DFT results

BaSrGa₂F₁₀ (Imm2, no. 44) by DFT (r2SCAN) => lattice constant c 5.888 Å, mean distance from the Ga site to its 4 nearest neighbours 1.888 Å
LuGa2Al2 (I4/mmm), +2% biaxial strain in the (001) plane by DFT (r2SCAN) (remark: doubtful) => lattice constant c 10.93 Å
C10H7Sb3 (P-1), at 1.5 GPa by rVV10 (remark: doubtful) => lattice constant c 10.55 Å
Cd₅ZnS₃Se₃ (P3m1, no. 156), ε_biax = -1.5% in the (101̄0) plane by DFT (r2SCAN) => lattice constant c 20.39 Å, density 5.151 g/cm³, mean distance to the nearest neighbour 2.523 Å, shortest distance from Zn to its first shell of neighbours 2.436 Å, longest distance from Zn to its first shell of neighbours 2.530 Å, strain normal to the (10-10) plane 1.750 %
Co₅GaAs (P4/mmm, no. 123) by DFT (r2SCAN) (remark: doubtful: two programs disagree under PBEsol) => lattice constant c 5.617 Å
Mo₂O₃ (R3̄c, no. 167), uniaxially strained by +1% along [112̄0] by DFT (r2SCAN) => lattice constant c 16.78 Å, density 7.552 g/cm³, mean distance to the nearest neighbour 2.051 Å, shortest distance from O to its first shell of neighbours 2.051 Å, longest distance from O to its first shell of neighbours 2.134 Å, mean transverse strain -0.285 %
MgCu₄P₂ (R3̄m, no. 166), uniaxially strained by +2% along [112̄0] by DFT (r2SCAN) => lattice constant c 20.96 Å, density 5.894 g/cm³, mean distance to the nearest neighbour 2.388 Å, shortest distance from Mg to its first shell of neighbours 2.796 Å, longest distance from Mg to its first shell of neighbours 3.007 Å, mean transverse strain -0.739 %
KNaTl2Cl8 (I-4), -2% uniaxial strain along [100] by DFT (r2SCAN) => lattice constant c 15.07 Å, density 3.673 g/cm³, mean distance to the nearest neighbour 2.556 Å, shortest distance from K to its first shell of neighbours 3.085 Å, longest distance from K to its first shell of neighbours 3.259 Å, mean transverse strain 0.747 %